According to r2SCAN meta-GGA, Y2CoIr2Rh [C2/m] has a density of states within about 0.2 eV of the Fermi level of 0.802 states/eV per atom.
At the DFT-LDA level, hexagonal UPtSn [P-62m, hexagonal] (uniaxial strain ε = +1.5% along [1-100]) shows a density of states within about 0.2 eV of the Fermi level of 2.632 states/eV per atom, a spin polarisation near the Fermi level of 71.78 % and a largest spin moment on one atom of 2.194 μB.